crystal & space group & method & remark & result \\
\hline
NaMgAs & P4/nmm, no. 129 & DFT-HSE06 & - & high-frequency dielectric constant 6.82; RI 2.61; birefringence Δn 0.266; sub-bandgap reflectance 0.199; electronic part of the polarisability (α$_{el}$) 10.8 Å³ per formula unit \\
sodalite-type Sr$_{4}$Al$_{6}$O$_{12}$S & - & DFT-HSE06 & - & high-frequency dielectric constant 2.59; RI 1.61; birefringence Δn 0.000; sub-bandgap reflectance 0.054; electronic part of the polarisability (α$_{el}$) 32.9 Å³ per formula unit \\
Rb$_{3}$Er(PO$_{4}$)$_{2}$ & P-3m1, no. 164 & DFT-r2SCAN & has imaginary modes & high-frequency dielectric constant 2.65; ionic contribution to the dielectric constant 8.20; RI 1.63; birefringence Δn 0.033; sub-bandgap reflectance 0.057; electronic part of the polarisability (α$_{el}$) 19.0 Å³ per formula unit \\
SrRuO$_{3}$ & P2$_{1}$/m, no. 11 & r2SCAN and HSE06 & - & high-frequency dielectric constant 5.01; ionic contribution to the dielectric constant 7.80; RI 2.24; birefringence Δn 0.437; sub-bandgap reflectance 0.146; electronic part of the polarisability (α$_{el}$) 8.93 Å³ per formula unit \\
Ag2GaAlO4 & P-3m1 & DFT-r2SCAN & - & high-frequency dielectric constant 5.45; ionic contribution to the dielectric constant 4.89; RI 2.33; birefringence Δn 0.098; sub-bandgap reflectance 0.160; electronic part of the polarisability (α$_{el}$) 13.1 Å³ per formula unit \\
BaAg2SiTeSe3 & P1 & r2SCAN and r2SCAN+rVV10 & - & high-frequency dielectric constant 7.09; ionic contribution to the dielectric constant 6.05; RI 2.66; birefringence Δn 0.249; sub-bandgap reflectance 0.206; electronic part of the polarisability (α$_{el}$) 34.7 Å³ per formula unit \\
HoAgTe$_{2}$ & P-42$_{1}$m, no. 113 & r2SCAN and r2SCAN+rVV10 & - & high-frequency dielectric constant 9.92; ionic contribution to the dielectric constant 7.72; RI 3.15; birefringence Δn 0.134; sub-bandgap reflectance 0.268; electronic part of the polarisability (α$_{el}$) 20.6 Å³ per formula unit \\
HgZnS$_{2}$ & Pmn2$_{1}$, no. 31 & DFT-HSE06 & - & high-frequency dielectric constant 6.32; RI 2.51; birefringence Δn 0.065; sub-bandgap reflectance 0.186; electronic part of the polarisability (α$_{el}$) 13.7 Å³ per formula unit \\